## FrTaBr6 [C2/c]
r²SCAN+rVV10 results
distance to the next valence band: 0.00 eV

## CsAgSiAs2 [Cmme]
r²SCAN+rVV10 results
distance to the next valence band: 0.34 eV

## KHoBeF6 [P21/m]
r²SCAN results
distance to the next valence band: 0.07 eV

## YInS3 [P21/m]
r²SCAN+rVV10 results
distance to the next valence band: 0.05 eV